Computed values

α-cristobalite SiO2(101) surface with 4.9 single silanol groups per nm², band of the Si-O stretch of OH bonded to Si (mixed with the bend of OH bonded to Si; motion of the slab's own bonds; 5 modes per cell) at the reacting site before the step O-H* + Ru(EtCp)(dmpd) → O-Ru(dmpd)* + EtCpH (dmpd = 2,4-dimethylpentadienyl), 1.6 nm² cell; rev-vdW-DF2; average length of the stretching bonds: 1.644 Å